Computed values

DFT-r2SCAN run on Rb3KBi2O5 (Cm) finished: field gradient Vzz (K) = -0.71 ×10²¹ V/m², field gradient's asymmetry (K) = 0.11, quadrupole coupling size (K) = 1.04 MHz, highest NQR line (K) = 0.522 MHz
DFT-HSE06 run on K2LiInMo3O12 (P21) finished: computed band gap = 5.30 eV
DFT-HSE06 run on MnGe2O6 (C2/c) finished: sizes of the largest moments within atomic spheres (Mn) = 2.54 μB
r2SCAN+U run on LiCr2TiO6 (P1) finished: formation energy = -2.52 eV per atom
DFT-r2SCAN run on Y2AgZn3 (Fmmm) finished: absorption of a small sphere in water (400 to 700 nm) = 33 μm²/μm³, absorption of a small sphere in water (700 to 1350 nm) = 5.1 μm²/μm³
r2SCAN+U+rVV10 run on MoCl5 (P-1) finished: other spins edge below the valence band top = 0.83 eV, other spins edge above the conduction band bottom = 0.83 eV
r2SCAN+rVV10 run on UCl3·6H2O (P2/c) finished: site moments (U) = 2.54 μB
DFT-r2SCAN run on CaLa3Co (C2/m) finished: volume = 35.5 Å³ per atom
DFT-r2SCAN run on Ca3Ir2Si4 (C2/m) finished: unscreened plasma energy of free electrons = 3.14 eV, least unscreened plasma energy over polarisations = 2.20 eV, lowest plasmon = 16.21 eV, sunlight absorbed by an opaque piece = 52 %, daylight through a 10 nm film = 34 %, width of hyperbolic range = 0.00 eV
DFT-r2SCAN run on V3MoRu (C2/m) finished: absorption of a small sphere in water (400 to 700 nm) = 8.0 μm²/μm³, absorption of a small sphere in water (700 to 1350 nm) = 3.3 μm²/μm³
DFT-r2SCAN run on infinite-layer CaCuO2 finished: electron effective mass = 0.77 electron masses
DFT-r2SCAN run on LaAu2GaSn (P4/nmm) finished: states at Fermi level with spin-orbit coupling = 0.35 per eV per atom
DFT-r2SCAN run on Hf2Ni3Ag (P4mm) finished: electrons per atom (filled shells, Hf 5d) = 3.2, band centre from the Fermi level (filled shells, Hf 5d) = -2.46 eV, electrons per atom (filled shells, Ni 3d) = 8.9, band centre from the Fermi level (filled shells, Ni 3d) = -1.74 eV, electrons per atom (filled shells, Ag 4d) = 9.7, band centre from the Fermi level (filled shells, Ag 4d) = -5.44 eV
r2SCAN+U shifted to the HSE06 gap run on Cs2RbUF8 (I-4m2) finished: refractive index at 589 nm (across c) = 1.53, refractive index at 589 nm (along c) = 1.52
DFT-r2SCAN run on Hf4Fe5Al (P4/mmm) finished: states at the Fermi level per eV per atom of its element (Hf 5d) = 0.21, states at the Fermi level per eV per atom of its element (Fe 3d) = 0.26, states at the Fermi level per eV per atom of its element (Al 3p) = 0.19
r2SCAN+U+rVV10 shifted to the HSE06 gap run on TlVSbI6 (P312) finished: computed onset above band gap = 0.13 eV, onset of direct absorption at 10 per μm = 2.80 eV, direct absorption at 589 nm = 0.00 per μm, efficiency of an ideal solar cell 0.5 μm thick by direct absorption = 10.7 %
DFT-r2SCAN run on LaPd4Ga6 (P-6m2) finished: unscreened plasma energy of free electrons = 4.97 eV, least unscreened plasma energy over polarisations = 4.18 eV, lowest plasmon = 13.04 eV, plasmonic quality −ε1/ε2 at 633 nm = 0.70, sunlight absorbed by an opaque piece = 31 %, daylight through a 10 nm film = 30 %
DFT-r2SCAN run on Sr2MgPt2 (Immm) finished: interband ε2 (0.5 eV) = 16, interband ε2 (0.75 eV) = 33, interband ε2 (1 eV) = 24, interband ε2 (1.25 eV) = 15, interband ε2 (1.5 eV) = 14, interband ε2 (2 eV) = 9.4
DFT-r2SCAN run on TlV2O6 (C2/m) finished: resistivity times mean free path along worst axis = 332 ×10⁻¹⁶ Ω m²
r2SCAN+U run on Tb5V2O12 (P-1) (remark: 4f levels left out) finished: computed band gap = 1.02 eV
DFT-r2SCAN run on Sr2BeZrS5 (Cmc21) finished: mean Bader charge (Sr) = 1.55 e, mean Bader charge (Be) = 1.67 e, mean Bader charge (Zr) = 2.22 e, mean Bader charge (S) = -1.40 e
DFT-r2SCAN run on Zr4AuC2S (P-6m2) finished: field gradient Vzz (C) = 0.22 ×10²¹ V/m², field gradient's asymmetry (C) = 0.00, field gradient Vzz (S) = 2.61 ×10²¹ V/m², field gradient's asymmetry (S) = 0.00, quadrupole coupling size (S) = 4.37 MHz, highest NQR line (S) = 2.19 MHz
r2SCAN+rVV10 run on C18H14CuN8O8S2 (P-1) finished: electrons per atom (filled shells, N 2p) = 3.5, band centre from the valence band top (filled shells, N 2p) = -5.63 eV, electrons per atom (filled shells, H 1s) = 0.6, band centre from the valence band top (filled shells, H 1s) = -7.37 eV, electrons per atom (filled shells, S 3p) = 3.7, band centre from the valence band top (filled shells, S 3p) = -3.91 eV
DFT-r2SCAN run on Rb2USb3O12 (R-3m) finished: plasma frequency = 0.89 eV, rms Fermi velocity = 1.13 ×10⁵ m/s, resistivity times mean free path = 73.9 ×10⁻¹⁶ Ω m², lowest plasma frequency = 0.85 eV, highest plasma frequency = 0.92 eV, resistivity times mean free path along best axis = 68.8 ×10⁻¹⁶ Ω m²
r2SCAN + SOC run on BiCuMgS3 (P21/m) finished: valence spin splitting = 0.00 meV, valence spin splitting coefficient α = 0.00 eV Å, conduction spin splitting = 0.00 meV, conduction spin splitting coefficient α = 0.00 eV Å
DFT-r2SCAN run on Mg2MnPt3 (Cmmm) finished: formation energy = -0.84 eV per atom
DFT-r2SCAN run on MgAg4 (Immm) finished: unscreened plasma energy of free electrons = 8.29 eV, least unscreened plasma energy over polarisations = 8.18 eV, lowest plasmon = 7.32 eV, plasmonic quality −ε1/ε2 at 633 nm = 4.7, sunlight absorbed by an opaque piece = 12 %, daylight through a 10 nm film = 46 %
r2SCAN+rVV10 run on Sr4GeAs4 (P42/nmc) finished: nearest neighbours (Ge–As) = 2.46 Å, nearest neighbours (Sr–Ge) = 3.15 Å
r2SCAN+rVV10 run on La4SbAsSe2 (P2/m) finished: absorption of a small sphere in water (400 to 700 nm) = 10 μm²/μm³, absorption of a small sphere in water (700 to 1350 nm) = 18 μm²/μm³
DFT-r2SCAN run on K4(O2)6Cl (Im-3) finished: field gradient Vzz (K) = 1.51 ×10²¹ V/m², field gradient's asymmetry (K) = 0.02, quadrupole coupling size (K) = 2.20 MHz, highest NQR line (K) = 1.10 MHz, field gradient Vzz (Cl) = -0.009 ×10²¹ V/m², field gradient's asymmetry (Cl) = 0.07
DFT-r2SCAN run on UCu2P2 (P-3m1) finished: band centre from the Fermi level (filled shells, P 3p) = -3.58 eV
DFT-r2SCAN run on Sc2ZrPtO (P4/mmm) finished: resistivity times mean free path along worst axis = 16.1 ×10⁻¹⁶ Ω m²